DFT results

H2CdO2 in Cm, +1% biaxial strain in the (001) plane by r2SCAN => static k value 7.5
InAl₃Ga₂N₆ in Cm, monoclinic, +3% (001) biaxial strain by PBEsol (remark: without LO-TO splitting) => top zone-centre optical mode 689 cm-1
GeSi₄C in Cm, monoclinic by mBEEF => mean density of states in a window of roughly ±0.2 eV centred on E_F 0.035 states/eV per atom
CoAsO₄ in C2/m, monoclinic, under biaxial strain of +2.4% in the (100) plane, other dimensions fixed by r²SCAN+D3(BJ) => energy difference ΔE with respect to the unstrained lattice 19.37 meV per atom, mean in-plane stress σ_∥ (positive = tensile) 11.96 GPa
SrCuSn₂Si in I4mm, tetragonal by PET-OMat-S (machine-learned potential) => elastic constant C44 31.14 GPa, Poisson's ratio (Hill) 0.345, longitudinal sound speed in the polycrystalline material 3.733 km s⁻¹, polycrystalline transverse sound velocity 1.815 km s⁻¹, Θ_D (elastic) 211.7 K
V₂RuNiSn₂ in I-42d, tetragonal by MACE-MPA-0 (machine-learned potential) => elastic constant C44 28.52 GPa, Poisson's ratio (Hill) 0.381, longitudinal sound speed in the polycrystalline material 4.922 km s⁻¹, polycrystalline transverse sound velocity 2.162 km s⁻¹, Θ_D (elastic) 278.1 K
Rb2TlKH4 in Cmmm by PBEsol => computed band gap 1.05 eV
CaMgO₂ in P4/nmm, tetragonal by HSE06 => V/N 12.7 Å³ per atom